r2SCAN run on zirconium silicide (ZrSi2) in Cmcm, orthorhombic, gold diffusion by exchange with a vacancy, replacing Zr, paired with a vacancy on the Zr sublattice, axis lengths c < a < b finished: Bader charge of Au (in the lowest state) = -0.96 e, magnetic moment of Au (in the lowest state) = 0 μB, relaxation volume (in the lowest state) = -4.0 Å³, shortest Au-Si distance (in the lowest state) = 2.41 Å
r2SCAN run on VN in P-6m2, Au migration by the interstitial mechanism finished: Bader charge of Au (in the lowest state) = 0.12 e, magnetic moment of Au (in the lowest state) = 0 μB, relaxation volume (in the lowest state) = 26.3 Å³, shortest Au-N distance (in the lowest state) = 2.00 Å, shortest Au-V distance (in the lowest state) = 2.22 Å
r2SCAN run on tungsten nitride (W2N) in I41/amd, tetragonal, gold interstitial migration finished: Bader charge of Au (at the transition state) = -0.85 e, magnetic moment of Au (at the transition state) = 0 μB, relaxation volume (at the transition state) = 31.5 Å³, shortest Au-N distance (at the transition state) = 2.38 Å, shortest Au-W distance (at the transition state) = 2.40 Å
r2SCAN run on Ni-Al compound Ni2Al3 in P-3m1, trigonal, Au_Ni finished: Bader charge of Au = -3.03 e, magnetic moment of Au = 0 μB, relaxation volume = 9.4 Å³, shortest Au-Al distance = 2.47 Å, shortest Au-Ni distance = 2.78 Å